First-principles data

| compound | symmetry | system | theory | remark | result |
|---|---|---|---|---|---|
| V2CaO5 | P21/m, no. 11 | Bi substitutional on Ca (Bi_{Ca}), substituted fraction x = 1/4 | CAM-B3LYP | doubtful | calculated widest gap in the density of states around E_F 2.384 eV |
| In2Rb2SeS3 | Pm, no. 6 | - | DFT (r2SCAN) | - | calculated VBM–CBM gap 2.0 eV |